* Si(100)-(2×1), with one H on each dimer atom, reaction Si-H* + SiH3(NSi2H6) → Si-NSi2H6* + SiH4 (ligand's swap with surface hydrogen), 1.18 nm² cell: r2SCAN+rVV10 (remark: its k-points omit Γ, so the gap may be too wide) slab HOMO energy vs. vacuum before reaction -5.25 eV, slab ε_LUMO referenced to the vacuum level (before reaction) -3.56 eV, energy of the slab's highest occupied state with respect to vacuum after reaction and desorption of any gaseous byproduct -5.16 eV, lowest unoccupied orbital energy of the slab on the vacuum scale after the step, once any gaseous product has left -3.52 eV